formula; system; method; result
gaseous OsF5; name: osmium pentafluoride; ωB97M-V//ωB97X-D3(BJ); "weight of Os-centered 5d orbitals in the relaxed anion's excess-electron orbital 50 %; weight of F-centered 2p orbitals in the relaxed anion's excess-electron orbital 35 %; weight of Os-centered 6s orbitals in the relaxed anion's excess-electron orbital 9 %; portion of the geometry-optimised anion's extra-electron orbital falling outside the shells occupied in the free atoms 4 %; r.m.s. radius of the attached electron's orbital in the geometry-optimised anion 1.6 Å"
gaseous OsO2F; name: fluorodioxoosmium; ωB97M-V//ωB97X-D3(BJ); "weight of Os-centered 5d orbitals in the relaxed anion's excess-electron orbital 76 %; weight of O-centered 2p orbitals in the relaxed anion's excess-electron orbital 15 %; weight of F-centered 2p orbitals in the relaxed anion's excess-electron orbital 8 %; r.m.s. radius of the attached electron's orbital in the geometry-optimised anion 1.3 Å"
gaseous OsO3; name: osmium trioxide; ωB97M-V//ωB97X-D3(BJ); "weight of Os-centered 5d orbitals in the relaxed anion's excess-electron orbital 52 %; weight of O-centered 2p orbitals in the relaxed anion's excess-electron orbital 47 %; r.m.s. radius of the attached electron's orbital in the geometry-optimised anion 1.4 Å"